At the r2SCAN level, Mn substituting for Re at the I2 intrinsic stacking fault on (0001) in Re (P6_3/mmc) (remark: this method missed its lab check) shows a change in fault energy per 1% of sites, estimated for a dilute random solid solution of -7.3 mJ/m². At the r2SCAN level, Au substituting for Os at the I2 intrinsic stacking fault on (0001) in Os (P6_3/mmc) (remark: this method missed its lab check; the reference site may not be converged) shows a change in fault energy per 1% of sites, estimated for a dilute random solid solution of -40.0 mJ/m². According to r2SCAN (VASP), In_Ag at the (111) CTB in Ag (Fm-3m) (remark: this method missed its lab check) has a change in fault energy per 1% of sites, estimated for a dilute random solid solution of -0.6 mJ/m².